Computed values

Mg2HgSeTe2 (space group I-4m2) | WC | reciprocal of the direction-averaged inverse hole effective mass 0.232 mₑ
WMo3Se8 (space group Pmm2), +1.5% biaxial strain in the (010) plane, other dimensions held | rev-vdW-DF2 | reciprocal of the direction-averaged inverse hole effective mass 0.910 mₑ | E_strain 5.870 meV/atom | average in-plane stress (σ_xx + σ_yy)/2 (tensile > 0) 3.112 GPa
B6N5P (space group R3) | GLLB-SC | reciprocal of the direction-averaged inverse hole effective mass 1.185 mₑ
ScGe2SbTe5 (space group P3m1), under biaxial strain of +1% in the (0001) plane, other dimensions fixed | DFT-PBE | reciprocal of the direction-averaged inverse hole effective mass 0.147 mₑ
Li2TiWO6 (space group Pmm2) | DFT-r2SCAN | reciprocal of the direction-averaged inverse hole effective mass 1.574 mₑ
KInBr2 (space group P-3m1) | DFT (LDA) (remark: doubtful) | reciprocal of the direction-averaged inverse hole effective mass 1.029 mₑ
stishovite (SiO2) | DFT-PBE | reciprocal of the direction-averaged inverse hole effective mass 1.258 mₑ
ordered CuIn0.5Ga0.5O2 (space group P-3m1), at p = 12 GPa | DFT-PBE (remark: doubtful) | reciprocal of the direction-averaged inverse hole effective mass 3.040 mₑ
ordered CdTe0.5Se0.5 (space group Cm), [010] axis strained uniaxially by -3% | DFT-r2SCAN | reciprocal of the direction-averaged inverse hole effective mass 0.238 mₑ | E_strain 4.046 meV/atom | σ_uniaxial (tensile > 0) -1.285 GPa
GaAl2N3 (space group P3m1) | DFT (LDA) (remark: doubtful) | reciprocal of the direction-averaged inverse hole effective mass 0.577 mₑ
ordered GeS0.375Se0.5Te0.125 (space group Pm), +3% shear, axes [001] and [010] | DFT (LDA) | reciprocal of the direction-averaged inverse hole effective mass 0.466 mₑ
Sc2Se3 (space group R-3m) | PBE+D3(BJ) | reciprocal of the direction-averaged inverse hole effective mass 0.681 mₑ | Hill shear modulus 23.69 GPa | Young's modulus (Voigt–Reuss–Hill average) 59.15 GPa | elastic modulus C11 102.5 GPa | elastic modulus C12 25.28 GPa